First-principles data

formula & system & method & remark & energy relative to AcBbA BcCaB stacking at 2 V/nm [meV per unit cell] \\
\hline
bilayer of α-In2Se3 (fourfold side down) on α-In2Se3 (fourfold side up) midway between AcBbA BcCaB and AcBbA CaAbC stacking & site letters run upward, cations lowercase and anions uppercase, external field D/ε0 measured along the upward surface normal, nuclei fixed & DFT (LDA) & not checked against measurements & 21.19 \\